DFT results

| crystal | symmetry | system | theory | remark | result |
|---|---|---|---|---|---|
| one Sc atom on free-standing graphene with a single C vacancy | - | - | rev-vdW-DF2 on r2SCAN+rVV10 geometries | the same calculation in r2SCAN+rVV10 missed its lab check | E_bind at the most favourable binding site, free-atom reference, positive when bound 6.54 eV; E_TS − E_free atom for penetration through the sheet -2.23 eV; energy change from an adatom on the pristine sheet to the most stable site -5.00 eV; relative energy of the pass-through transition state (zero: adatom on pristine sheet) -0.68 eV |
| Cu | #225 | Ti_Cu + B_i defect complex, supercell with 108 lattice sites | PBEsol on rescaled r2SCAN geometries | not checked against measurements; the lone B has another site of nearly the same energy | maximum binding energy among the configurations examined (attraction positive) 0.242 eV |
| isolated Na atom on free-standing monolayer 1H-MoS2 stretched biaxially by 2%, with two closest-spaced S vacancies on opposite faces | - | - | r2SCAN+rVV10 | this method missed its lab check | E_bind at the most favourable binding site, free-atom reference, positive when bound 2.59 eV; E_TS − E_free atom for penetration through the sheet 2.21 eV; adsorption energy at the most stable site relative to bulk Na, negative if more stable than the bulk -1.46 eV; energy of the penetration transition state referenced to bulk Na 3.35 eV; energy change from an adatom on the pristine sheet to the most stable site -0.77 eV; relative energy of the pass-through transition state (zero: adatom on pristine sheet) 4.04 eV |
| Rh | Fm-3m | N-O pair (interstitial N and interstitial O), 108-site supercell, 3.20 Å apart, sharing no host neighbours, N beside 4 Rh, O beside 4 Rh | PBEsol on rescaled r2SCAN geometries | not checked against measurements | E_bind (> 0 attractive, < 0 repulsive) -0.013 eV |
| one S atom on free-standing graphene with a divacancy | - | - | rev-vdW-DF2 on r2SCAN+rVV10 geometries | barely checked against measurements | atomic binding energy at the strongest binding site (free-atom reference, exothermic positive) 5.70 eV |
| single Cs adatom on a free-standing pristine GaS monolayer | - | - | r2SCAN+rVV10 | this method missed its lab check | E_bind at the most favourable binding site, free-atom reference, positive when bound 1.48 eV; E_TS − E_free atom for penetration through the sheet 4.45 eV; adsorption energy at the most stable site relative to bulk Cs, negative if more stable than the bulk -0.71 eV; energy of the penetration transition state referenced to bulk Cs 5.23 eV |
| Co | #225 | pair of Mn atoms, each substituting for Co,, supercell with 108 lattice sites | r2SCAN meta-GGA | this method missed its lab check on indium's pairs in Cu and Ag; r2SCAN overstates cobalt's moment | maximum binding energy among the configurations examined (attraction positive) 0.000 eV |
| one calcium atom on an unsupported hexagonal BN monolayer with a 21.8° tilt boundary of five- and seven-membered rings, with B-B bonds | - | - | rev-vdW-DF2 on r2SCAN+rVV10 geometries | the same calculation in r2SCAN+rVV10 missed its lab check | E_bind at the most favourable binding site, free-atom reference, positive when bound 0.50 eV; E_TS − E_free atom for penetration through the sheet 4.56 eV; energy change from an adatom on the pristine sheet to the most stable site -0.30 eV; relative energy of the pass-through transition state (zero: adatom on pristine sheet) 4.77 eV |